SnB2S4 (space group Cccm), electrons
functional: r²SCAN+SOC
S (900 K, doping 1e+18 cm⁻³): -736 μV K⁻¹
S (900 K, doping 1e+19 cm⁻³): -538 μV K⁻¹
S (900 K, doping 1e+20 cm⁻³): -342 μV K⁻¹
S (900 K, doping 1e+21 cm⁻³): -155 μV K⁻¹

monoclinic RuCuTeO$_6$ (space group C2/c)
functional: DFT (r2SCAN)
rms atomic displacement of copper per Cartesian direction at 0 K: 0.047 Å
rms atomic displacement of ruthenium per Cartesian direction at 0 K: 0.032 Å
rms atomic displacement of tellurium per Cartesian direction at 0 K: 0.031 Å
rms atomic displacement of oxygen per Cartesian direction at 0 K: 0.055 Å

BaMoF6 (space group P-1)
functional: r²SCAN+U
maximum phonon wavenumber: 631 1/cm
highest LO phonon frequency at Γ: 631 1/cm
⟨ω$_{ph}$⟩: 258 1/cm
Debye temperature from the mean lattice vibrational frequency: 495 K
maximum phonon gap width Δω$_{max}$: 150 1/cm
phonon zero-point energy E$_{ZP}$: 48.0 meV/atom

tetragonal Rh$_2$LaB$_2$C (space group I4/mmm)
functional: DFT (r2SCAN)
temperature coefficient of resistance (TCR) at 300 K: 0.40 % per K
ρ(77 K): 2.2 μΩ-cm
8 nm wire resistivity at 300 K along the best of three axes: 28 μΩ-cm
300 K current-weighted mean free path of conduction electrons: 10 nm
Drude momentum relaxation time at 300 K: 16 fs
Wiedemann–Franz electronic thermal conductivity at 300 K: 46 W/mK

monoclinic ZrHfSeS$_5$ (space group Pm)
functional: r²SCAN and r²SCAN+rVV10
refractive index n for polarisation along θ = 3° from z, φ = 180° from x: 2.331
refractive index for polarisation parallel to the b-axis: 2.881
refractive index n for polarisation along θ = 87° from z, φ = 0° from x: 2.893

monoclinic ZrSrGeO$_5$ (space group C2/c)
functional: DFT (r2SCAN)
dimensionless Fröhlich coupling strength for electrons: 2.62
conduction-band polaron binding energy: 164 meV
polaronic electron mass: 0.93 m₀
hole Fröhlich coupling constant: 5.02
hole-polaron binding energy E$_b$: 332 meV
effective LO phonon energy ħω_LO: 60 meV

orthorhombic aluminum niobate (space group Pbcn)
functional: DFT (r2SCAN)
formation energy per atom: -3.07 eV atom⁻¹

L12 InNi$_3$
functional: DFT (PBEsol)
ħω_p (majority spin): 3.1 eV
Fermi-level DOS of majority-spin electrons: 0.16 per eV per atom
EPC constant λ (majority spin): 0.11
transport e-ph coupling strength of majority-spin electrons: 0.13
ω$_p$ for minority-spin electrons: 3.0 eV
minority-spin density of states at the Fermi level: 0.98 per eV per atom